{"compound": "Si dangling bond (backed by three N) with added H near the interface of SiO2 on Si3N4", "system": "6.8 Å deep in a-Si3N4, measured from interface 1", "method": "HISS", "remark": "one site in one model; shallow levels aren't counted; a lower structure may be missing", "stable charge across the gap of amorphous Si3N4 [e]": 0.00}